Relaxed structures from a DFT study of O3 adsorbed on fluorinated α-Al2O3(0001), with 5.1 terminal F and 5.1 bridging F per nm²

They can include metastable forms and reference structures, such as a clean host or a free molecule. Learned potentials proposed many of the starting structures, and made any amorphous part.

A slab (Al56F28O73), relaxed in r2SCAN+rVV10 with the first 42 atoms held:
157
Lattice="12.5758 0 0 -6.2879 10.891 0 0 0 28" pbc="T T F"
F 8.126 1.446 5.001
F 3.639 3.002 5.001
F -0.848 4.56 5
F 7.23 6.113 5.001
F 2.74 7.672 5
F -1.755 9.225 5
F 6.331 10.783 5
Al 0.031 0.167 6.603
Al 8.114 1.724 6.604
Al 3.624 3.28 6.603
Al -0.867 4.836 6.604
Al 7.217 6.391 6.604
Al 2.726 7.947 6.604
Al -1.766 9.503 6.603
F 8.436 0.029 7.319
F 3.944 1.585 7.319
F -0.547 3.14 7.318
F 7.538 4.697 7.318
F 3.046 6.253 7.318
F -1.444 7.808 7.318
F 6.639 9.364 7.318
O 11.106 0.622 7.385
O 1.325 1.072 7.357
O 6.614 2.178 7.385
O 9.409 2.628 7.357
O 2.123 3.734 7.385
O 4.918 4.184 7.357
O -2.368 5.29 7.385
O 0.427 5.74 7.357
O 5.716 6.846 7.385
O -4.065 7.295 7.357
O 1.225 8.402 7.385
O 4.02 8.852 7.357
O -3.267 9.957 7.385
O -0.472 10.407 7.357
Al 5.508 1.033 8.221
Al 1.017 2.589 8.221
Al 9.102 4.145 8.221
Al 4.61 5.701 8.221
Al 0.118 7.257 8.221
Al -4.372 8.813 8.221
Al 3.712 10.369 8.221
Al 2.661 0.47 8.544
Al 10.748 2.026 8.542
Al 6.256 3.581 8.541
Al 1.763 5.137 8.543
Al -2.726 6.693 8.542
Al 5.358 8.25 8.542
Al 0.867 9.806 8.543
O 4.288 0.109 9.469
O 6.812 0.527 9.485
O 9.612 0.899 9.464
O -0.201 1.667 9.468
O 2.322 2.081 9.489
O 5.118 2.456 9.467
O 7.881 3.224 9.462
O 10.408 3.64 9.485
O 0.627 4.012 9.47
O 3.39 4.777 9.468
O 5.914 5.193 9.487
O 8.713 5.569 9.467
O -1.1 6.333 9.47
O 1.423 6.75 9.489
O 4.221 7.123 9.467
O 6.985 7.889 9.469
O -3.067 8.305 9.489
O -0.27 8.679 9.469
O 2.493 9.443 9.466
O 5.018 9.858 9.488
O -4.763 10.234 9.47
Al 0.011 0.011 10.301
Al 8.101 1.568 10.293
Al 3.607 3.12 10.294
Al -0.884 4.675 10.299
Al 7.201 6.233 10.293
Al 2.711 7.79 10.293
Al -1.781 9.345 10.296
Al 5.379 1.03 10.82
Al 0.878 2.584 10.826
Al 8.972 4.143 10.817
Al 4.478 5.698 10.819
Al -0.013 7.254 10.821
Al -4.507 8.81 10.821
Al 3.579 10.368 10.823
O 8.347 0.138 11.631
O 11.164 0.508 11.621
O 6.663 2.07 11.628
O 9.184 2.495 11.632
O 2.17 3.626 11.632
O 7.46 4.808 11.646
O -2.32 5.184 11.63
O 2.965 6.363 11.648
O 5.766 6.737 11.626
O 1.271 8.297 11.633
O -3.22 9.848 11.633
O 1.105 0.927 11.653
O 3.867 1.695 11.652
O -0.633 3.246 11.66
O 4.695 4.042 11.651
O 0.205 5.597 11.652
O 8.29 7.155 11.653
O -1.524 7.918 11.656
O 3.797 8.711 11.652
O 6.561 9.471 11.662
O -0.695 10.264 11.651
Al 2.729 0.571 12.577
Al 10.792 2.109 12.603
Al 6.33 3.675 12.571
Al 1.831 5.24 12.577
Al -2.66 6.791 12.582
Al 5.42 8.349 12.582
Al 0.94 9.915 12.579
Al 12.449 0.005 12.898
Al 7.987 1.558 12.889
Al 3.478 3.116 12.887
Al -1.017 4.667 12.891
Al 7.074 6.226 12.883
Al 2.576 7.796 12.886
Al -1.91 9.342 12.89
O 6.863 0.425 13.73
F 9.563 1.031 13.692
O 2.373 1.976 13.735
O 10.452 3.538 13.744
O 5.97 5.081 13.728
O 1.479 6.647 13.736
O -3.019 8.201 13.743
O -0.415 1.522 13.766
F 5.042 2.569 13.808
O 7.663 3.076 13.759
F 0.554 4.127 13.811
O 3.171 4.63 13.769
F 8.638 5.68 13.8
O -1.317 6.189 13.764
F 4.157 7.218 13.769
O 6.758 7.735 13.767
F -0.349 8.792 13.812
O 2.276 9.314 13.769
O 5.065 9.752 13.759
F -4.839 10.344 13.815
O -2.219 10.856 13.763
Al 5.364 0.876 14.509
Al 0.872 2.431 14.513
Al 8.95 3.979 14.521
Al 4.472 5.535 14.496
Al -0.025 7.099 14.511
Al -4.526 8.652 14.503
Al 3.582 10.119 14.648
F 9.752 0.168 16.009
O 3.557 8.542 15.955
F 5.341 1.129 16.119
F 0.872 2.688 16.123
F 8.911 4.285 16.121
F 4.506 5.853 16.1
F -0.02 7.367 16.12
F -4.614 8.89 16.119
O 5.328 9.315 16.924
O 4.383 8.538 16.965

A slab (Al56F28O73), relaxed in r2SCAN+rVV10 with the first 42 atoms held:
157
Lattice="12.5758 0 0 -6.2879 10.891 0 0 0 28" pbc="T T F"
F 8.126 1.446 5.001
F 3.639 3.002 5.001
F -0.848 4.56 5
F 7.23 6.113 5.001
F 2.74 7.672 5
F -1.755 9.225 5
F 6.331 10.783 5
Al 0.031 0.167 6.603
Al 8.114 1.724 6.604
Al 3.624 3.28 6.603
Al -0.867 4.836 6.604
Al 7.217 6.391 6.604
Al 2.726 7.947 6.604
Al -1.766 9.503 6.603
F 8.436 0.029 7.319
F 3.944 1.585 7.319
F -0.547 3.14 7.318
F 7.538 4.697 7.318
F 3.046 6.253 7.318
F -1.444 7.808 7.318
F 6.639 9.364 7.318
O 11.106 0.622 7.385
O 1.325 1.072 7.357
O 6.614 2.178 7.385
O 9.409 2.628 7.357
O 2.123 3.734 7.385
O 4.918 4.184 7.357
O -2.368 5.29 7.385
O 0.427 5.74 7.357
O 5.716 6.846 7.385
O -4.065 7.295 7.357
O 1.225 8.402 7.385
O 4.02 8.852 7.357
O -3.267 9.957 7.385
O -0.472 10.407 7.357
Al 5.508 1.033 8.221
Al 1.017 2.589 8.221
Al 9.102 4.145 8.221
Al 4.61 5.701 8.221
Al 0.118 7.257 8.221
Al -4.372 8.813 8.221
Al 3.712 10.369 8.221
Al 2.664 0.47 8.542
Al 10.747 2.027 8.541
Al 6.256 3.582 8.543
Al 1.763 5.137 8.544
Al -2.727 6.693 8.543
Al 5.358 8.249 8.541
Al 0.865 9.804 8.543
O 4.29 0.11 9.469
O 6.813 0.526 9.489
O 9.611 0.9 9.467
O -0.202 1.666 9.469
O 2.322 2.082 9.489
O 5.119 2.456 9.469
O 7.883 3.22 9.466
O 10.408 3.635 9.487
O 0.626 4.011 9.47
O 3.39 4.777 9.469
O 5.913 5.195 9.485
O 8.713 5.566 9.464
O -1.1 6.334 9.468
O 1.423 6.749 9.488
O 4.22 7.124 9.467
O 6.982 7.892 9.462
O -3.066 8.307 9.485
O -0.271 8.679 9.47
O 2.492 9.445 9.468
O 5.016 9.861 9.487
O -4.761 10.237 9.467
Al 0.015 0.01 10.292
Al 8.101 1.566 10.293
Al 3.609 3.122 10.295
Al -0.887 4.679 10.301
Al 7.202 6.236 10.293
Al 2.709 7.788 10.293
Al -1.782 9.343 10.298
Al 5.376 1.03 10.821
Al 0.883 2.587 10.821
Al 8.969 4.144 10.823
Al 4.481 5.697 10.82
Al -0.02 7.252 10.826
Al -4.502 8.81 10.816
Al 3.58 10.365 10.818
O 8.355 0.14 11.648
O 11.155 0.514 11.627
O 6.661 2.073 11.633
O 2.17 3.624 11.632
O 7.449 4.806 11.631
O -2.311 5.175 11.621
O 5.765 6.737 11.628
O 8.286 7.162 11.632
O 1.271 8.294 11.632
O 6.561 9.476 11.646
O -3.218 9.851 11.63
O 1.104 0.932 11.653
O 3.866 1.695 11.655
O 9.186 2.487 11.652
O -0.625 3.247 11.662
O 4.695 4.041 11.651
O 0.207 5.595 11.653
O 2.969 6.362 11.651
O -1.531 7.913 11.66
O 3.797 8.709 11.651
O -0.693 10.265 11.652
Al 2.73 0.567 12.582
Al 10.81 2.126 12.582
Al 6.33 3.691 12.579
Al 1.83 5.238 12.577
Al -2.682 6.776 12.602
Al 5.432 8.342 12.571
Al 0.933 9.907 12.577
Al 12.464 0.002 12.883
Al 7.966 1.573 12.886
Al 3.48 3.119 12.889
Al -1.026 4.672 12.898
Al 7.089 6.225 12.889
Al 2.58 7.784 12.887
Al -1.915 9.334 12.891
O 6.869 0.424 13.736
O 2.371 1.978 13.742
O 5.965 5.092 13.73
F 8.665 5.699 13.691
O 1.475 6.644 13.735
O -3.021 8.206 13.744
O 5.072 9.748 13.729
F 9.546 0.994 13.77
O -0.428 1.511 13.767
F 5.041 2.568 13.811
O 7.666 3.09 13.769
O 10.455 3.529 13.759
F 0.551 4.121 13.814
O 3.171 4.633 13.763
O -1.313 6.19 13.766
F 4.144 7.237 13.808
O 6.765 7.743 13.758
F -0.344 8.795 13.81
O 2.273 9.297 13.769
F -4.836 10.348 13.799
O -2.215 10.856 13.764
Al 5.365 0.875 14.511
Al 0.864 2.428 14.503
Al 4.466 5.543 14.509
Al -0.026 7.098 14.513
Al -4.524 8.646 14.521
Al 3.574 10.203 14.496
Al 8.971 3.896 14.647
O 8.945 2.322 15.96
F 8.852 4.837 16.007
F 5.369 1.143 16.119
F 0.778 2.668 16.118
F 4.443 5.797 16.119
F -0.026 7.356 16.122
F -4.563 8.952 16.121
F 3.608 10.521 16.1
O 10.72 3.089 16.926
O 9.771 2.316 16.969

A slab (Al56F28O73), relaxed in r2SCAN+rVV10 with the first 42 atoms held:
157
Lattice="12.5758 0 0 -6.2879 10.891 0 0 0 28" pbc="T T F"
F 8.126 1.446 5.001
F 3.639 3.002 5.001
F -0.848 4.56 5
F 7.23 6.113 5.001
F 2.74 7.672 5
F -1.755 9.225 5
F 6.331 10.783 5
Al 0.031 0.167 6.603
Al 8.114 1.724 6.604
Al 3.624 3.28 6.603
Al -0.867 4.836 6.604
Al 7.217 6.391 6.604
Al 2.726 7.947 6.604
Al -1.766 9.503 6.603
F 8.436 0.029 7.319
F 3.944 1.585 7.319
F -0.547 3.14 7.318
F 7.538 4.697 7.318
F 3.046 6.253 7.318
F -1.444 7.808 7.318
F 6.639 9.364 7.318
O 11.106 0.622 7.385
O 1.325 1.072 7.357
O 6.614 2.178 7.385
O 9.409 2.628 7.357
O 2.123 3.734 7.385
O 4.918 4.184 7.357
O -2.368 5.29 7.385
O 0.427 5.74 7.357
O 5.716 6.846 7.385
O -4.065 7.295 7.357
O 1.225 8.402 7.385
O 4.02 8.852 7.357
O -3.267 9.957 7.385
O -0.472 10.407 7.357
Al 5.508 1.033 8.221
Al 1.017 2.589 8.221
Al 9.102 4.145 8.221
Al 4.61 5.701 8.221
Al 0.118 7.257 8.221
Al -4.372 8.813 8.221
Al 3.712 10.369 8.221
Al 2.661 0.47 8.544
Al 10.748 2.026 8.542
Al 6.256 3.581 8.541
Al 1.763 5.137 8.543
Al -2.726 6.693 8.542
Al 5.358 8.25 8.542
Al 0.867 9.806 8.542
O 4.288 0.109 9.469
O 6.812 0.527 9.485
O 9.612 0.899 9.464
O -0.202 1.667 9.468
O 2.322 2.081 9.488
O 5.118 2.456 9.467
O 7.881 3.224 9.462
O 10.408 3.64 9.485
O 0.627 4.011 9.47
O 3.39 4.777 9.468
O 5.914 5.193 9.487
O 8.713 5.569 9.467
O -1.1 6.333 9.47
O 1.423 6.75 9.489
O 4.221 7.123 9.467
O 6.985 7.889 9.469
O -3.067 8.305 9.489
O -0.27 8.679 9.468
O 2.493 9.443 9.466
O 5.018 9.858 9.488
O -4.763 10.234 9.47
Al 0.011 0.011 10.301
Al 8.101 1.568 10.293
Al 3.607 3.12 10.293
Al -0.884 4.675 10.298
Al 7.201 6.233 10.292
Al 2.711 7.79 10.293
Al -1.781 9.345 10.296
Al 5.379 1.03 10.82
Al 0.878 2.584 10.826
Al 8.972 4.142 10.816
Al 4.478 5.698 10.818
Al -0.013 7.254 10.821
Al -4.506 8.81 10.821
Al 3.579 10.368 10.823
O 8.348 0.139 11.631
O 11.163 0.507 11.622
O 6.663 2.07 11.628
O 9.184 2.495 11.632
O 2.17 3.626 11.632
O 7.46 4.808 11.646
O -2.32 5.184 11.63
O 2.966 6.363 11.648
O 5.765 6.737 11.627
O 1.271 8.297 11.633
O -3.22 9.848 11.632
O 1.105 0.927 11.653
O 3.867 1.695 11.651
O -0.633 3.246 11.66
O 4.695 4.042 11.651
O 0.205 5.597 11.652
O 8.29 7.155 11.653
O -1.524 7.918 11.655
O 3.797 8.711 11.653
O 6.561 9.471 11.662
O -0.695 10.264 11.651
Al 2.728 0.571 12.577
Al 10.792 2.109 12.603
Al 6.33 3.675 12.571
Al 1.831 5.24 12.577
Al -2.659 6.791 12.582
Al 5.42 8.349 12.582
Al 0.94 9.915 12.579
Al 12.448 0.005 12.899
Al 7.987 1.558 12.889
Al 3.478 3.116 12.887
Al -1.017 4.667 12.891
Al 7.074 6.226 12.883
Al 2.576 7.796 12.886
Al -1.91 9.342 12.889
O 6.863 0.425 13.73
F 9.563 1.032 13.692
O 2.373 1.976 13.735
O 10.452 3.538 13.744
O 5.97 5.08 13.728
O 1.479 6.647 13.736
O -3.019 8.201 13.742
O -0.415 1.522 13.766
F 5.042 2.569 13.808
O 7.663 3.076 13.758
F 0.554 4.127 13.81
O 3.171 4.63 13.768
F 8.638 5.68 13.8
O -1.317 6.188 13.764
F 4.157 7.218 13.771
O 6.758 7.735 13.767
F -0.348 8.792 13.811
O 2.277 9.314 13.768
O 5.065 9.752 13.76
F -4.838 10.344 13.815
O -2.219 10.856 13.763
Al 5.364 0.876 14.509
Al 0.872 2.431 14.513
Al 8.95 3.978 14.521
Al 4.472 5.535 14.496
Al -0.025 7.098 14.511
Al -4.526 8.652 14.503
Al 3.581 10.12 14.648
F 9.756 0.169 16.009
O 3.547 8.543 15.96
F 5.341 1.129 16.119
F 0.872 2.689 16.122
F 8.911 4.284 16.121
F 4.505 5.849 16.1
F -0.022 7.366 16.119
F -4.611 8.891 16.118
O 5.33 9.291 16.925
O 4.372 8.529 16.969

A slab (Al56F28O73), relaxed in r2SCAN+rVV10 with the first 42 atoms held:
157
Lattice="12.5758 0 0 -6.2879 10.891 0 0 0 28" pbc="T T F"
F 8.126 1.446 5.001
F 3.639 3.002 5.001
F -0.848 4.56 5
F 7.23 6.113 5.001
F 2.74 7.672 5
F -1.755 9.225 5
F 6.331 10.783 5
Al 0.031 0.167 6.603
Al 8.114 1.724 6.604
Al 3.624 3.28 6.603
Al -0.867 4.836 6.604
Al 7.217 6.391 6.604
Al 2.726 7.947 6.604
Al -1.766 9.503 6.603
F 8.436 0.029 7.319
F 3.944 1.585 7.319
F -0.547 3.14 7.318
F 7.538 4.697 7.318
F 3.046 6.253 7.318
F -1.444 7.808 7.318
F 6.639 9.364 7.318
O 11.106 0.622 7.385
O 1.325 1.072 7.357
O 6.614 2.178 7.385
O 9.409 2.628 7.357
O 2.123 3.734 7.385
O 4.918 4.184 7.357
O -2.368 5.29 7.385
O 0.427 5.74 7.357
O 5.716 6.846 7.385
O -4.065 7.295 7.357
O 1.225 8.402 7.385
O 4.02 8.852 7.357
O -3.267 9.957 7.385
O -0.472 10.407 7.357
Al 5.508 1.033 8.221
Al 1.017 2.589 8.221
Al 9.102 4.145 8.221
Al 4.61 5.701 8.221
Al 0.118 7.257 8.221
Al -4.372 8.813 8.221
Al 3.712 10.369 8.221
Al 2.661 0.47 8.544
Al 10.748 2.026 8.543
Al 6.256 3.581 8.541
Al 1.763 5.137 8.543
Al -2.726 6.693 8.542
Al 5.358 8.251 8.541
Al 0.867 9.806 8.542
O 4.288 0.11 9.469
O 6.811 0.527 9.485
O 9.612 0.899 9.464
O -0.202 1.667 9.469
O 2.322 2.081 9.489
O 5.118 2.456 9.467
O 7.881 3.224 9.462
O 10.408 3.64 9.485
O 0.627 4.011 9.47
O 3.39 4.777 9.468
O 5.914 5.193 9.487
O 8.713 5.569 9.466
O -1.1 6.333 9.47
O 1.423 6.75 9.488
O 4.221 7.123 9.466
O 6.985 7.889 9.468
O -3.067 8.305 9.488
O -0.271 8.679 9.468
O 2.493 9.443 9.466
O 5.018 9.858 9.488
O -4.763 10.234 9.47
Al 0.011 0.011 10.302
Al 8.101 1.568 10.293
Al 3.607 3.12 10.294
Al -0.884 4.675 10.299
Al 7.201 6.233 10.291
Al 2.712 7.79 10.291
Al -1.781 9.346 10.296
Al 5.379 1.03 10.82
Al 0.877 2.584 10.827
Al 8.972 4.142 10.816
Al 4.478 5.698 10.818
Al -0.014 7.254 10.82
Al -4.506 8.81 10.821
Al 3.579 10.368 10.823
O 8.347 0.139 11.63
O 11.163 0.506 11.624
O 6.662 2.07 11.628
O 9.184 2.495 11.632
O 2.17 3.627 11.632
O 7.46 4.808 11.645
O -2.319 5.184 11.63
O 2.965 6.363 11.647
O 5.766 6.736 11.625
O 1.271 8.298 11.632
O -3.22 9.848 11.632
O 1.105 0.927 11.653
O 3.866 1.695 11.652
O -0.633 3.246 11.66
O 4.695 4.042 11.651
O 0.205 5.598 11.652
O 8.291 7.154 11.651
O -1.524 7.918 11.656
O 3.797 8.711 11.651
O 6.561 9.471 11.661
O -0.695 10.265 11.651
Al 2.727 0.57 12.577
Al 10.791 2.107 12.606
Al 6.33 3.675 12.57
Al 1.831 5.24 12.576
Al -2.659 6.791 12.582
Al 5.422 8.348 12.581
Al 0.94 9.916 12.577
Al 12.447 0.003 12.901
Al 7.988 1.558 12.889
Al 3.478 3.116 12.888
Al -1.017 4.667 12.891
Al 7.076 6.225 12.881
Al 2.576 7.798 12.882
Al -1.911 9.342 12.889
O 6.863 0.425 13.73
F 9.56 1.034 13.692
O 2.373 1.977 13.736
O 10.453 3.539 13.745
O 5.971 5.081 13.728
O 1.48 6.649 13.734
O -3.019 8.201 13.743
O -0.414 1.522 13.766
F 5.041 2.57 13.809
O 7.663 3.076 13.758
F 0.555 4.128 13.809
O 3.172 4.631 13.77
F 8.64 5.68 13.799
O -1.315 6.189 13.764
F 4.158 7.217 13.762
O 6.761 7.733 13.764
F -0.348 8.792 13.812
O 2.277 9.317 13.766
O 5.069 9.745 13.764
F -4.837 10.344 13.812
O -2.219 10.857 13.763
Al 5.364 0.876 14.507
Al 0.872 2.431 14.513
Al 8.95 3.978 14.521
Al 4.473 5.541 14.49
Al -0.023 7.1 14.509
Al -4.527 8.651 14.506
Al 3.587 10.107 14.655
O 3.498 8.5 15.931
F 9.858 0.168 16.006
F 5.345 1.127 16.118
F 0.878 2.701 16.121
F 8.907 4.285 16.121
F 4.512 5.869 16.095
F -0.011 7.37 16.118
F -4.616 8.894 16.118
O 4.276 8.607 16.988
O 4.062 7.822 17.887

A slab (Al56F28O73), relaxed in r2SCAN+rVV10 with the first 42 atoms held:
157
Lattice="12.5758 0 0 -6.2879 10.891 0 0 0 28" pbc="T T F"
F 8.126 1.446 5.001
F 3.639 3.002 5.001
F -0.848 4.56 5
F 7.23 6.113 5.001
F 2.74 7.672 5
F -1.755 9.225 5
F 6.331 10.783 5
Al 0.031 0.167 6.603
Al 8.114 1.724 6.604
Al 3.624 3.28 6.603
Al -0.867 4.836 6.604
Al 7.217 6.391 6.604
Al 2.726 7.947 6.604
Al -1.766 9.503 6.603
F 8.436 0.029 7.319
F 3.944 1.585 7.319
F -0.547 3.14 7.318
F 7.538 4.697 7.318
F 3.046 6.253 7.318
F -1.444 7.808 7.318
F 6.639 9.364 7.318
O 11.106 0.622 7.385
O 1.325 1.072 7.357
O 6.614 2.178 7.385
O 9.409 2.628 7.357
O 2.123 3.734 7.385
O 4.918 4.184 7.357
O -2.368 5.29 7.385
O 0.427 5.74 7.357
O 5.716 6.846 7.385
O -4.065 7.295 7.357
O 1.225 8.402 7.385
O 4.02 8.852 7.357
O -3.267 9.957 7.385
O -0.472 10.407 7.357
Al 5.508 1.033 8.221
Al 1.017 2.589 8.221
Al 9.102 4.145 8.221
Al 4.61 5.701 8.221
Al 0.118 7.257 8.221
Al -4.372 8.813 8.221
Al 3.712 10.369 8.221
Al 2.662 0.469 8.542
Al 10.747 2.025 8.542
Al 6.256 3.582 8.543
Al 1.764 5.138 8.543
Al -2.728 6.693 8.543
Al 5.358 8.25 8.542
Al 0.866 9.805 8.543
O 4.29 0.111 9.466
O 6.813 0.526 9.488
O 9.609 0.9 9.467
O -0.203 1.668 9.466
O 2.322 2.083 9.487
O 5.119 2.456 9.468
O 7.882 3.221 9.468
O 10.407 3.637 9.489
O 0.627 4.013 9.468
O 3.39 4.777 9.469
O 5.915 5.193 9.488
O 8.712 5.566 9.467
O -1.099 6.332 9.469
O 1.424 6.749 9.489
O 4.22 7.123 9.466
O 6.984 7.889 9.466
O -3.066 8.303 9.486
O -0.271 8.679 9.468
O 2.492 9.445 9.469
O 5.015 9.862 9.485
O -4.762 10.235 9.464
Al 0.015 0.01 10.293
Al 8.098 1.565 10.294
Al 3.608 3.12 10.295
Al -0.884 4.678 10.297
Al 7.202 6.234 10.296
Al 2.711 7.79 10.295
Al -1.784 9.345 10.295
Al 5.371 1.03 10.822
Al 0.884 2.587 10.818
Al 8.969 4.144 10.821
Al 4.48 5.698 10.819
Al -0.014 7.254 10.822
Al -4.505 8.809 10.825
Al 3.58 10.366 10.821
O 11.152 0.514 11.628
O 1.1 0.935 11.64
O 6.659 2.071 11.63
O 9.185 2.485 11.649
O 2.167 3.629 11.632
O 4.694 4.04 11.65
O -2.319 5.183 11.629
O 5.763 6.738 11.627
O 8.29 7.151 11.647
O 1.273 8.294 11.631
O 6.555 9.479 11.636
O -3.213 9.851 11.618
O 8.356 0.14 11.653
O 3.86 1.692 11.656
O -0.623 3.252 11.656
O 7.457 4.808 11.65
O 0.207 5.595 11.656
O 2.97 6.365 11.651
O -1.523 7.917 11.652
O 3.798 8.71 11.652
O -0.694 10.266 11.652
Al 2.71 0.556 12.589
Al 10.813 2.122 12.575
Al 6.323 3.687 12.577
Al 1.836 5.242 12.574
Al -2.664 6.797 12.585
Al 5.435 8.354 12.576
Al 0.929 9.906 12.579
Al 7.967 1.566 12.888
Al 3.475 3.114 12.886
Al -1.019 4.672 12.893
Al 7.068 6.238 12.893
Al 2.581 7.788 12.89
Al -1.925 9.339 12.888
Al 6.186 10.889 12.888
O 6.863 0.424 13.738
O 2.369 1.979 13.734
O 10.448 3.53 13.731
O 5.959 5.092 13.733
O 1.47 6.644 13.734
O 6.763 7.764 13.746
O -3.022 8.206 13.73
O 5.061 9.759 13.73
F 9.528 1.014 13.811
O -0.43 1.515 13.756
F 5.04 2.571 13.813
O 7.657 3.08 13.76
O 3.168 4.631 13.761
F 8.636 5.674 13.801
O -1.321 6.186 13.765
F 4.139 7.237 13.811
F -0.348 8.795 13.803
O 2.268 9.302 13.765
F -4.824 10.362 13.758
O -2.215 10.86 13.762
F 0.537 4.113 13.851
Al 5.363 0.88 14.51
Al 0.862 2.419 14.501
Al 8.95 3.987 14.519
Al 4.46 5.544 14.513
Al -0.032 7.102 14.51
Al 3.561 10.213 14.507
Al -4.489 8.473 14.684
O -3.625 9.964 16.023
F 5.305 1.11 16.123
F 0.888 2.465 16.135
F 8.956 4.175 16.135
F 4.426 5.804 16.121
F -0.046 7.378 16.116
F 8.211 7.538 16.061
O 6.851 9.711 16.09
F 3.584 10.457 16.119
O -4.71 10.262 16.611
